Simulation summary

With DFT (r2SCAN), we obtain for Co2Ta3 [No. 139] a D_calc of 14.69 g/cm³, a ⟨d_NN⟩ of 2.592 Å, a cell length a of 3.116 Å, a lattice constant c of 15.39 Å and a mean bond length between the Co site and its 14 nearest neighbours of 2.777 Å.